DFT results

gaseous CFCl2I, name: dichlorofluoroiodomethane / ωB97M-V//ωB97X-D3(BJ) / I 5p contribution to the hole orbital after ionisation without geometry relaxation: 89 % / Cl 3p contribution to the hole orbital after ionisation without geometry relaxation: 10 % / r_rms (ionized orbital, vertical ionization): 1.7 Å
gaseous BFI2, name: fluorodiiodoborane / ωB97M-V//ωB97X-D3(BJ) / I 5p contribution to the hole orbital after ionisation without geometry relaxation: 100 % / r_rms (ionized orbital, vertical ionization): 2.4 Å
gaseous ReI3, name: rhenium triiodide / ωB97M-V//ωB97X-D3(BJ) / I 5p contribution to the hole orbital after ionisation without geometry relaxation: 52 % / Re 5d contribution to the hole orbital after ionisation without geometry relaxation: 44 % / r_rms (ionized orbital, vertical ionization): 2.3 Å
gaseous SiCl2I2, name: dichlorodiiodosilane / ωB97M-V//ωB97X-D3(BJ) / I 5p contribution to the hole orbital after ionisation without geometry relaxation: 98 % / r_rms (ionized orbital, vertical ionization): 2.5 Å
gaseous SnI2, name: tin diiodide / ωB97M-V//ωB97X-D3(BJ) / I 5p contribution to the hole orbital after ionisation without geometry relaxation: 62 % / Sn 5s contribution to the hole orbital after ionisation without geometry relaxation: 18 % / Sn 5p contribution to the hole orbital after ionisation without geometry relaxation: 18 % / r_rms (ionized orbital, vertical ionization): 2.5 Å
gaseous BeI2, name: beryllium diiodide / ωB97M-V//ωB97X-D3(BJ) / I 5p contribution to the hole orbital after ionisation without geometry relaxation: 100 % / r_rms (ionized orbital, vertical ionization): 2.5 Å
gaseous PH2I, name: iodophosphine / ωB97M-V//ωB97X-D3(BJ) / I 5p contribution to the hole orbital after ionisation without geometry relaxation: 74 % / P 3p contribution to the hole orbital after ionisation without geometry relaxation: 17 % / P 3s contribution to the hole orbital after ionisation without geometry relaxation: 5 % / r_rms (ionized orbital, vertical ionization): 1.9 Å
gaseous MoOClI, name: chloroiodooxomolybdenum / ωB97M-V//ωB97X-D3(BJ) (remark: spin-contaminated) / I 5p contribution to the hole orbital after ionisation without geometry relaxation: 44 % / Mo 4d contribution to the hole orbital after ionisation without geometry relaxation: 43 % / Cl 3p contribution to the hole orbital after ionisation without geometry relaxation: 11 % / r_rms (ionized orbital, vertical ionization): 2.0 Å
gaseous GeHI, name: iodogermylene / ωB97M-V//ωB97X-D3(BJ) / I 5p contribution to the hole orbital after ionisation without geometry relaxation: 58 % / Ge 4p contribution to the hole orbital after ionisation without geometry relaxation: 19 % / H 1s contribution to the hole orbital after ionisation without geometry relaxation: 11 % / Ge 4s contribution to the hole orbital after ionisation without geometry relaxation: 10 % / r_rms (ionized orbital, vertical ionization): 2.1 Å
gaseous Ta(NEt)I3, name: (ethylimido)triiodotantalum / ωB97M-V//ωB97X-D3(BJ) / I 5p contribution to the hole orbital after ionisation without geometry relaxation: 53 % / N 2p contribution to the hole orbital after ionisation without geometry relaxation: 33 % / Ta 5d contribution to the hole orbital after ionisation without geometry relaxation: 6 % / H 1s contribution to the hole orbital after ionisation without geometry relaxation: 5 % / r_rms (ionized orbital, vertical ionization): 2.5 Å
gaseous YI3, name: yttrium triiodide / ωB97M-V//ωB97X-D3(BJ) / I 5p contribution to the hole orbital after ionisation without geometry relaxation: 100 % / r_rms (ionized orbital, vertical ionization): 3.1 Å
gaseous SnFI, name: fluoroiodotin / ωB97M-V//ωB97X-D3(BJ) / I 5p contribution to the hole orbital after ionisation without geometry relaxation: 69 % / Sn 5s contribution to the hole orbital after ionisation without geometry relaxation: 14 % / Sn 5p contribution to the hole orbital after ionisation without geometry relaxation: 11 % / F 2p contribution to the hole orbital after ionisation without geometry relaxation: 4 % / r_rms (ionized orbital, vertical ionization): 2.1 Å